DFT results

| Formula | Symmetry | Case | Functional | Remark | Average electron effective mass [m_e] |
|---|---|---|---|---|---|
| Cs2 F8 Mg1 Tl2 Zn1 | Amm2 | - | r²SCAN+D3(BJ) | - | 0.62 |
| Pb2AuI7 | P-1 | - | DFT-r2SCAN | doubtful | 0.78 |
| CaMgO4 | P21/c | - | DFT-PBEsol | doubtful | 2.01 |
| Br1 Cl2 Li1 Mg1 | P21/m | - | AM05 | - | 0.37 |
| KHgS | C2/m | - | DFT-r2SCAN | - | 0.37 |
| antifluorite Mg2C | - | - | r²SCAN+D3(BJ) | - | 0.27 |
| C1 I2 Y2 | R-3m | nanosheet, 2-layer-thick film | vdW-DF2 | - | 0.34 |
| Nb1 O5 V1 | P21/m | - | N12 | - | 2.31 |
| RbKMgH4 | I4mm | - | DFT (LDA) | - | 0.42 |
| Cd1 I4 Pb1 | C2/m | nanosheet, 2-layer-thick film | vdW-DF-cx | - | 0.39 |
| Cl2 O4 Sr1 | Ccce | - | r²SCAN+D3(BJ) | - | 0.71 |
| SbAt3 | R-3 | sheet, 2 layers | v2-sregTM | - | 0.24 |
| Ga3Al2N2P3 | Cm | - | HISS | - | 0.34 |
| Sb2SnTe3Se2 | P1 | - | MS-B86bl | - | 0.72 |
| S1 Se3 Sn2 | Pmn21 | - | r²SCAN+rVV10 | doubtful | 0.34 |
| Cd1 Mg1 O6 Sn2 | R3 | - | DFT-HSE06 | - | 0.27 |
| Bi3 In3 Se1 Te5 | Cm | - | DFT-HSE06 | - | 0.15 |
| Se1 Te4 Zn5 | Cm | - | DFT-PBEsol | - | 0.09 |
| Cd5 S1 Se2 Te2 | Cm | - | DFT-r2SCAN | - | 0.10 |
| As7 O24 Sb1 Zn12 | P1 | - | DFT-PBEsol | - | 2.48 |
| Sc2Ag2SnS6 | C2/m | - | DFT-PBEsol | - | 0.52 |
| Br6 Se1 Tl2 | I4/m | - | GAM | - | 0.50 |
| Au2 Ba1 Se4 Sn1 | I222 | - | DFT-PBEsol | - | 0.43 |
| Cu2 Mo1 Se4 | I-42m | nanosheet, 4-layer-thick film | r²SCAN+rVV10 | - | 0.90 |
| Cd2 Mg3 S3 Se3 Zn1 | Cm | - | DFT-PBEsol | - | 0.16 |
| K1 Nb2 O9 Rb2 Ta1 | P3m1 | - | DFT-HSE06 | - | 0.85 |
| C1 N2 Zn1 | I-42d | - | DFT-PBEsol | - | 0.82 |
| ZnCdSe4 | P21/c | - | DFT (LDA) | - | 0.26 |
| Cl1 H2 La1 | R-3m | nanosheet, 3-layer-thick film | HISS | - | 1.25 |
| As2 Ga5 P3 | Cm | - | DFT-r2SCAN | doubtful | 0.26 |
| As1 N1 O1 Si2 | P21 | - | DFT-r2SCAN | - | 0.63 |
| Hg8MgCdSe8Te2 | C2 | - | SOGGA11 | - | 0.05 |